{"formula": "PaScOs2", "sg": "Fm-3m", "xc": "DFT-r2SCAN", "calculated bandgap energy [eV]": 0.00}
{"formula": "NaSbSe2", "sg": "R-3m", "xc": "DD-r2SCANH with spin-orbit coupling", "minimum direct energy gap less the fundamental gap with the dielectric-dependent hybrid DD-r²SCANH [eV]": 0.22}
{"formula": "triclinic Na₄PdO₃", "sg": "P1̄, No. 2", "xc": "DFT-r2SCAN", "magnetic moment per atom [Bohr magnetons per atom]": 0.00}
{"formula": "trigonal Rb₂Ac₂SeS₃", "sg": "P3m1, No. 156", "xc": "r2SCAN+rVV10", "magnetic moment per atom [Bohr magnetons per atom]": 0.00}
{"formula": "monoclinic ArNiF₄", "sg": "P2₁/c, No. 14", "xc": "DFT-HSE06", "calculated bandgap energy [eV]": 0.00}
{"formula": "Bi2HgF8", "sg": "R-3m", "xc": "DFT-r2SCAN", "magnetic moment per atom [Bohr magnetons per atom]": 0.00}
{"formula": "tetragonal Nb₂Fe₂SnTe", "sg": "I4̄2d, No. 122", "xc": "r2SCAN+rVV10", "D_calc [g cm⁻³]": 8.74, "energy above the lowest-energy combination of other phases [meV/atom]": 82, "atomization energy per atom [eV atom⁻¹]": 5.06}
{"formula": "Sm30O44(O2)", "sg": "Cm", "xc": "DFT-r2SCAN", "remark": "4f moments left out", "magnetic moment per atom [Bohr magnetons per atom]": 0.00}
{"formula": "hexagonal Ti₅B₆H₆", "sg": "P6̄m2, No. 187", "xc": "DFT-PBE", "compression modulus [GPa]": 185}
{"formula": "hexagonal Ca₃Ni₁₃B₂", "sg": "P6/mmm, No. 191", "xc": "DFT-PBE", "atomic volume [Å3/atom]": 13.0}
{"formula": "rhombohedral PdPtAu₂", "sg": "R3̄m, No. 166", "xc": "DFT-r2SCAN", "compression modulus [GPa]": 191}
{"formula": "MgCoO2", "sg": "Pna21", "xc": "r2SCAN+U", "atomic volume [Å3/atom]": 11.9}
{"formula": "orthorhombic Sr₂Ru₂GeN", "sg": "Immm, No. 71", "xc": "the RPA on formation and cohesion (on PBEsol's orbitals)", "atomisation energy per atom within the random phase approximation (RPA) [eV atom⁻¹]": 4.47, "ΔE_f^RPA [eV atom⁻¹]": -0.39}
{"formula": "tetragonal Y(BF₄)F₂", "sg": "I4̄, No. 82", "xc": "DFT-r2SCAN", "D_calc [g cm⁻³]": 3.29, "atomization energy per atom [eV atom⁻¹]": 5.69}
{"formula": "wurtzite-derived Mg₂SbN₃", "xc": "DFT-HSE06", "magnetic moment per atom [Bohr magnetons per atom]": 0.00}
{"formula": "hexagonal Sc₂SiI", "sg": "P6₃/mmc, No. 194", "xc": "DFT-r2SCAN", "compression modulus [GPa]": 52}
{"formula": "monoclinic RhI₂Cl", "sg": "C2/c, No. 15", "xc": "r2SCAN+rVV10", "magnetic moment per atom [Bohr magnetons per atom]": 0.00}
{"formula": "monoclinic BiCdO₂I", "sg": "P2₁/m, No. 11", "xc": "G0W0 from r2SCAN (with r2SCAN's spin-orbit coupling added)", "smallest direct bandgap in single-shot GW (G₀W₀) with spin–orbit effects [eV]": 3.49, "calculated E_g,dir − E_g (G0W0+SOC) [eV]": 0.19}
{"formula": "monoclinic MgCrO₂", "sg": "C2/m, No. 12", "xc": "r2SCAN+U", "D_calc [g cm⁻³]": 4.41, "energy above the lowest-energy combination of other phases [meV/atom]": 141}
{"formula": "triclinic MnVOF₅", "sg": "P1, No. 1", "xc": "r2SCAN+U", "maximum local moment m_max [Bohr magnetons]": 4.10, "net magnetization [T]": 0.60, "energy change from FM to the most stable non-FM ordering [meV per magnetic atom]": 0.8}
{"formula": "K3CaHP2O8", "sg": "C2/m", "xc": "DFT-r2SCAN", "r2SCAN high-frequency relative permittivity": 2.47}
{"formula": "tetragonal CdInAlTe₄", "sg": "I4̄, No. 82", "xc": "DFT-r2SCAN", "r2SCAN high-frequency relative permittivity": 7.66}
{"formula": "orthorhombic U₂WOs₂", "sg": "Cmcm, No. 63", "xc": "DFT-r2SCAN", "shear modulus [GPa]": 86, "modulus of elasticity [GPa]": 225}
{"formula": "orthorhombic Lu₂Ni₂Al", "sg": "Immm, No. 71", "xc": "DFT-r2SCAN", "atomic volume [Å3/atom]": 17.5}
{"formula": "Ac2CoMnO6", "sg": "P63mc", "xc": "r2SCAN+U", "calculated min. direct gap [eV]": 1.90}
{"formula": "triclinic Mn₂CrO₆", "sg": "P1̄, No. 2", "case": "element: Li", "xc": "r2SCAN+U", "avg. E_bind of interstitial Li [eV atom⁻¹]": 3.65, "average lithium insertion voltage [V]": 3.65, "volume increase of the Li-filled structure relative to the unfilled host [%]": 4.8, "lithium uptake in atoms per formula unit": 1, "ΔE vs. competing phases (Li-filled host) [meV/atom]": 42}
{"formula": "rhombohedral Rb₆AsI₃", "sg": "R3̄c, No. 167", "xc": "r2SCAN+rVV10", "magnetic moment per atom [Bohr magnetons per atom]": 0.00}
{"formula": "monoclinic BeClF", "sg": "Cc, No. 9", "xc": "DD-r2SCANH", "calculated bandgap energy [eV]": 10.44}
{"formula": "La(BrO)(CO3)", "sg": "Amm2", "xc": "DFT-HSE06", "calculated min. direct gap [eV]": 3.50}
{"formula": "monoclinic NaFeO(SO₄)", "sg": "C2/c, No. 15", "xc": "DFT-r2SCAN", "maximum local moment m_max [Bohr magnetons]": 3.61, "net magnetization [T]": 0.00, "energy change from FM to the most stable non-FM ordering [meV per magnetic atom]": -250}
{"formula": "cubic Cs₃TaTe₄", "sg": "I4̄3m, No. 217", "xc": "DFT-PBE", "atomic volume [Å3/atom]": 50.7}
{"formula": "rhombohedral NaHoO₂", "sg": "R3̄m, No. 166", "xc": "PBEsol, at 300 K with vibrations", "vibrationally corrected PBEsol equilibrium volume at 300 K [Å3/atom]": 13.73}